First-principles data

formula & space group & system & functional & ionization energy [eV] \\
\hline
BeCu$_{2}$Br$_{4}$ (100) & I$\bar{4}$2m & 11.2 Å film & r2SCAN meta-GGA & 5.81 \\
wolframite-type scandium orthoniobate (110) & - & 11.0 Å film & HSE06 hybrid DFT & 7.47 \\
aragonite calcium carbonate (001) & - & 11.9 Å film & r2SCAN meta-GGA & 5.28 \\
cadmium diiodide & - & 2D sheet & SCAN+rVV10 & 6.68 \\
Cs2Ga2As2O & - & (110) film, about 8 Å thick (on the ordered crystal's own axes), with Tl for the outermost Cs & DFT-LDA & 4.79 \\
Sc$_{3}$NO$_{3}$ (010) & P2$_{1}$/m & 7.8 Å film & r²SCAN+D3(BJ)-ATM & 4.58 \\
thallium(I) astatide (001) & Fm$\bar{3}$m & 14.0 Å film & HLE17 & 6.32 \\
KAuS$_{3}$ (001) & C2/c & 3.4 Å film & DFT (PBEsol) & 5.08 \\
monoclinic Pb3SSeTe & C2/m & (100) surface plane, 13.0 Å thick & MS-B86bl & 4.31 \\
potassium nitrite (010) & P2$_{1}$/c & 9.5 Å film & r2SCAN meta-GGA & 5.32 \\
anatase hafnium(IV) oxide (110) & I4$_{1}$/amd & 5.6 Å film & DFT (PBEsol) & 6.74 \\
RhPoAt & C2/m & 2D sheet, 3 layers & N12-SX & 4.34 \\
K$_{2}$NaScF$_{6}$ (100) & I4/m & 8.9 Å film & optPBE-vdW & 6.98 \\
RbAgF$_{2}$ (10$\bar{1}$0) & R$\bar{3}$m & 3.5 Å film & DFT (PBEsol) & 4.86 \\
Hf$_{3}$Zr$_{2}$S$_{4}$Se$_{6}$ & Cm & 2D sheet, 1 layer & HSE06+D3 & 6.35 \\
CaInBr$_{3}$ & - & slab cut parallel to the (010) plane, about 14 Å thick, with Tl for the outermost In & TASK & 5.40 \\